Computed values

We ran DFT-r2SCAN on Zn in the Σ5 (001) twist grain boundary of FCC Ir (Ir substitutional site, 1.2 Å off the boundary plane, 1 solute/0.74 nm²) (remark: this method missed its lab check) and found that its energy change on moving the solute from a substitutional site in bulk Ir to the segregation site is -0.30 eV.